crystal & theory & Ta-N distance (reacting bond in the first reactant) [Å] & Ta-N Mayer bond order (reacting bond in the first reactant) & Hirshfeld charge on the Ta in the first reactant [e] & Si-H distance (reacting bond in the second reactant) [Å] & Si-H Mayer bond order (reacting bond in the second reactant) & Hirshfeld charge on the Si in the second reactant [e] \\
\hline
gas-phase ligand exchange between Ta(N(CH$_3$)$_2$)5 and SiH$_2$Cl$_2$ yielding TaH(N(CH$_3$)$_2$)4 and SiHCl$_2$N(CH$_3$)$_2$ & ωB97X-D3(BJ) & 2.02 & 1.10 & 0.73 & 1.47 & 0.94 & 0.35 \\